V2Ni6Ir [C2/m]
functional: DFT (r2SCAN)
imaginary part of the interband dielectric function at 3 eV: 20
imaginary part of the interband dielectric function at 5 eV: 6.2